A surface Co atom (bonded to 9 Co, and to O of the adsorbate; 0.2 Å above the adsorbate-free surface's top heavy atom) beside intact adsorbed iPrOH on clean Co(0001) (at a coverage of 1.19/nm²) was studied in PBEsol ΔSCF on r2SCAN+rVV10 geometries (remark: about the mean of a spin-split line), where its ΔE_B(Co 2p3/2) relative to the substrate line equals -0.14 eV.